MoI4/SiCl4/H2 thermal ALD of MoSi2 on Mo/Si-terminated tetragonal MoSi2(110), doses: 10 Pa for 2 s then 100 Pa for 10 s then 100 Pa for 10 s, with 5 s purges by a mean-field microkinetic model on rev-vdW-DF2 (worse than guessing on published processes) (remark: this model missed its lab check; growth from the precursor alone may be false; no growth of MoSi2; that may be false, as this functional puts deposition too far uphill) -> net Mo loading per cycle at T = 100 °C 0.00 atoms/nm², net Si loading per cycle at T = 100 °C 0.00 atoms/nm²